Simulation summary

GeSc2Se2Te2 in Imm2 by PET-OMat-S (machine-learned potential) → formation energy -1.0 eV per atom
SrPbTi2O6 in Cmcm by PBEsol+U (remark: doubtful) → electron effective mass 0.71 electron masses